Calculated properties

According to GGA-PBEsol, interstitial N in 4H-SiC in P63mc (in the lowest form on its migration path) (remark: a rival form or path lies close; not checked against measurements) has a defect relaxation volume in charge state -1 at EF = E_VBM of 10.3 Å^3 and a relaxation volume in charge state -1 with the Fermi level at the conduction band minimum of 10.2 Å^3.

At the r²SCAN level, the (F_{O} + F_{i}) complex in monoclinic hafnia in #14 (in its lowest form at each charge) (remark: not checked against measurements) shows an Ω_rel at q = 0 of 1.0 Å^3, a rate of change of formation energy with (001) in-plane biaxial tensile strain at charge 0 of 29 meV/% and a formation energy change per unit tensile strain under [100] uniaxial stress, defect charge 0 of 37 meV/%.